First-principles data

thermally activated (plasma-free) ALD of CoSi on CoSi(100) exposing both Co and Si, half-cycles in the order Co(CH2CHCH2)(CO)3, Si3H8, doses: 10 Pa for 2 s then 100 Pa for 10 s, with 5 s purges by a mean-field microkinetic model on RPBE//rev-vdW-DF2 (worse than guessing on published processes) (remark: this model missed its lab check; growth from the precursor alone may be false; the model has no sink for the precursor's carbon, so any that stays limits growth; self-limited growth, off the film's composition; growth that counts as self-limited may still rise with the dose) => net Co loading per cycle at T = 400 °C 0.25 atoms/nm², net Si loading per cycle at T = 400 °C 0.50 atoms/nm²
gas-phase reaction SnCp2 + H2O → SnCp(OH) + CpH by CCSD(T)//PBE0-D3(BJ) (remark: not checked against measurements) => heat of reaction at 298 K (ΔH, negative if exothermic) 28.9 kJ mol⁻¹
interstitial Cl in amorphous InGaZnO4 (cooling rate of 270 × 10¹² K/s), Fermi level at the conduction band edge, relative to ½Cl2 by HISS (remark: a learned potential made the glass; not checked against measurements) => site-to-site variation (standard deviation) of ΔHf for the defect with charge -1 0.37 eV
β-Si3N4, point defect As(Si), charge -3, atom: N with 2 Si at 1.70 to 1.71 Å and 1 As at 1.95 Å, 1.8 Å from the defect by r2SCAN ΔSCF (remark: such values missed their lab check) => N 1s BE shift referenced to the same crystallographic site in the pristine host -2.23 eV, N 1s core-level binding energy shift relative to the average over N sites in the perfect crystal -2.13 eV, initial-state term of ΔEB(N 1s) (defective minus perfect crystal, same site) -1.80 eV, ΔEB(N 1s) due to final-state effects (vs. the same site in the pristine host) -0.43 eV
Σ11 (332)[1-10] symmetric tilt grain boundary in rock-salt TiC by r²SCAN (remark: not checked against measurements) => work of separation W_sep to relaxed, clean crystal surfaces 7.82 J m⁻², work of separation of the perfect crystal along the grain boundary planes 10.24 J m⁻²
alpha-quartz SiO2 (space group P3221), Te on O's site, net spin 2 μB at charge +2 and 1 μB at charge +1, in a metastable form at charge +2 by r²SCAN (remark: one vibration describes it poorly; such values missed their lab check) => accepting-mode phonon energy ħΩ for charge state +2, along the +2/+1 configuration coordinate 51 meV, Huang–Rhys factor S for relaxation in charge state +1 from the geometry of charge state +2 44, accepting-mode phonon energy ħΩ for charge state +1, along the +2/+1 configuration coordinate 32 meV
reaction H2* → 2 H* on Al/Sc-terminated Al3Sc(111) precovered with 13.8 Al per nm², slab area 1.16 × 10⁻¹⁴ cm² per cell by optB88-vdW//rev-vdW-DF2 (remark: not checked against measurements) => reaction energy with each species adsorbed separately 0.17 eV
cubic NaAg2 (space group Fd-3m), r2SCAN lattice parameters and atomic positions by PBEsol + Boltzmann transport with a constant mean free path (remark: the same calculation in r2SCAN missed its lab check) => 295 K Hall concentration (unsigned, from the mean Hall coefficient) 3.62 ×10²² cm⁻³, 295 K Hall mobility per nm of MFP 1.24 cm² V⁻¹ s⁻¹
adsorbate-free Rh(111), C atom (bonded to 2 O and C) of intact adsorbed acetic acid, surface concentration Γ = 1.01 nm⁻² by r2SCAN ΔSCF on r2SCAN+rVV10 geometries => Fermi-referenced C 1s XPS binding energy calibrated to a single measured peak 287.71 eV
diamond-cubic Ge (space group Fd-3m), interstitial S, in the lowest form on its migration path by DD-r2SCAN (remark: the same calculation in r2SCAN missed its lab check) => defect relaxation volume for q = 0 24.4 Å3
amorphous ZrO2, reaction Zr-O + HCl → Zr-Cl + H-O of one molecule with one Zr-O bond, at one 2 Å bond picked for a low transition state, with the attacked Zr bonded to 6 O, and the leaving O to 2 Zr at an angle of 146° to the bond by r2SCAN+rVV10 (remark: this method missed its lab check on reaction energies; a learned potential made the glass; other bonds change too; the search is unsure in glasses with a metal; the molecule falls apart with next to no barrier; the attacked bond doesn't fully break) => reaction energy relative to the gas-phase molecule and the pristine glass (negative = exothermic) -0.49 eV
CaRhIn4 (space group Pmma), r2SCAN structure, axes b < c < a by GGA-PBEsol => ρλ along the a axis at constant λ 37.3 ×10⁻¹⁶ Ω m², resistivity–mean free path product for transport along b, constant-λ approximation 20.3 ×10⁻¹⁶ Ω m², ρλ along the c axis at constant λ 34.9 ×10⁻¹⁶ Ω m², ρ×λ figure of merit (constant mean free path, from the isotropic average of the conductivity tensor) 28.7 ×10⁻¹⁶ Ω m²
bare Cu2O(111), ordered monolayer of the phosphonic acid C10H6F17O3P (R-PO(OH)2 → RPO3H* + H*, R = 1H,1H,2H,2H-perfluorodecyl, H* on a surface anion), 2.15 molecules per nm², 2 per cell by r2SCAN+rVV10 on rev-vdW-DF2 geometries (remark: this kind of calculation missed its lab check; such changes were mostly too negative; a non-stoichiometric surface may be more stable; a proton has passed between the heads, so the equation gives their average form; includes a rearrangement of the surface) => WF shift vs. uncoated substrate (flat-band vacuum-level step) 0.23 eV
monoclinic WO3 (space group P2_1/c), point defect Ti(i) by DD-RSH-CAM (remark: this charge state isn't settled) => dNN(Ti–O) at q = +4 1.94 Å, dNN(Ti–O) at q = +3 1.92 Å
hydroxylated α-Al2O3(0001), with 15.3 bridging OH per nm², B atom (bonded to 3 F, and to O of the surface) of intact adsorbed BF3, coverage 0.73 per nm² by r2SCAN on r2SCAN+rVV10 geometries => atoms-in-molecules (AIM) charge on B in the ground state 2.46 e, final-state partial charge on B from Bader analysis, including the charge of the core hole 2.30 e, extra electrons in the adsorbate's Bader volumes with the core hole relative to the ground state (overestimate of charge transfer) 0.44
In adatom defect in free-standing monolayer phosphorene by r2SCAN+rVV10 + spin-orbit coupling (remark: depends on the cell's size; a carrier spreads over the cell; such values missed their lab check) => (+1/0) charge transition level above the VBM 0.59 eV, (+1/0) charge transition level below the CBM 0.44 eV, vacuum-aligned ε(+1/0) -4.61 eV